r²SCAN+rVV10 run on monoclinic HfO2(-111) chlorinated to 2.3 Cl/nm² at terminal sites and 6.9 Cl/nm² at bridging sites, reaction Cl* + Hf(OtBu)4 → OtBu* + HfCl(OtBu)3 (Hf(OtBu)4 = tetrakis(tert-butoxo)hafnium), cell footprint 1.31 nm² (remark: this method missed its lab check on barriers; a higher saddle may lie on the way; crowded by its periodic images; includes the strain of a crowded layer) finished: E_TS − E_IS, with the adsorbed state as initial state (IS) = 2.26 eV, ΔE‡ relative to the separated reactants = 1.29 eV
optB88-vdW//r²SCAN+rVV10 run on clean platinum (111) surface, reaction C4H9S* + H2 → BuSH + H* at a full inhibitor layer of butanethiol (bound by BuSH → C4H9S* + ½ H2; 5.4 per nm²), cell footprint 1.67 nm² (remark: r2SCAN+rVV10 missed its lab check on layers' densities and losses; a lower path may exist; the reference surface relaxed to a lower form) finished: E_TS − E_IS, with the adsorbed state as initial state (IS) = 0.88 eV, ΔE‡ relative to the separated reactants = 0.83 eV, largest on-path barrier, referenced to a local minimum along the path = 0.61 eV
RPBE//r²SCAN+rVV10 run on bare cubic TaN(100), distorted, reaction HfCp(OMe)3 → Hf(C5H5)(OMe)2* + OMe* (HfCp(OMe)3 = (cyclopentadienyl)trimethoxohafnium), 1.54 nm² cell (remark: r2SCAN+rVV10 missed its lab check on barriers; a structure isn't fully relaxed; its electronic state is in doubt; the ideal slab's distortion is peculiar to this cell) finished: E_TS − E_IS, with the adsorbed state as initial state (IS) = 1.51 eV, ΔE‡ relative to the separated reactants = 0.22 eV
r²SCAN+rVV10 run on TiN(111), with a full layer of F in the places of the next N, reaction F* + MoCl5 → Cl* + MoFCl4, 0.93 nm² cell (remark: this method missed its lab check on barriers; an approximate top, which may be no true saddle) finished: E_TS − E_IS, with the adsorbed state as initial state (IS) = 0.92 eV, ΔE‡ relative to the separated reactants = 0.07 eV
optB88-vdW//r²SCAN+rVV10 run on disordered RuO2 layer on Ru(0001), with 3.8 OH per nm² (a model of ruthenium's native oxide), reaction Mo(NtBu)2(NMe2)2 → C12H29MoN4* + H* (by C-H scission; Mo(NtBu)2(NMe2)2 = bis(tert-butylimido)bis(dimethylamido)molybdenum), cell footprint 1.57 nm² (remark: r2SCAN+rVV10 missed its lab check on barriers; includes a change of the surface's moments; its electronic state is in doubt; one patch of a glass that a learned potential made) finished: E_TS − E_IS, with the adsorbed state as initial state (IS) = 1.08 eV
rev-vdW-DF2//r²SCAN+rVV10 run on Cu2O(100) with 5.6 bridging OH per nm² (a model of copper's native oxide), carrying the product of Mo(C6H6)2 → C12H11Mo* + H* (by C-H scission), reaction Mo(C6H6)(C6H5)* + H2 → Mo(C6H5)(H2)* + C6H6 (with the co-reactant's H-H bond parted), cell footprint 1.43 nm² (remark: not checked against measurements; a higher saddle may lie on the way; a lower path may exist; an approximate top, which may be no true saddle; an unconfirmed saddle; the precursor's own reaction is doubtful) finished: E_TS − E_IS, with the adsorbed state as initial state (IS) = 1.38 eV, ΔE‡ relative to the separated reactants = 1.27 eV
r²SCAN+rVV10 run on Ru(0001), with a full layer of H in fcc hollows, reaction MoF6 → MoF5* + F*, 1.01 nm² cell (remark: this method missed its lab check on barriers; a structure isn't fully relaxed; the saddle may be that of another motion) finished: E_TS − E_IS, with the adsorbed state as initial state (IS) = 1.41 eV
RPBE//r²SCAN+rVV10 run on clean copper (111) surface, reaction Ru(acac)3 → Ru(acac)2* + acac* (Ru(acac)3 = tris(acetylacetonato)ruthenium), cell footprint 1.48 nm² (remark: r2SCAN+rVV10 missed its lab check on barriers; a lower, reacted state exists; the saddle may be that of another motion) finished: E_TS − E_IS, with the adsorbed state as initial state (IS) = 0.56 eV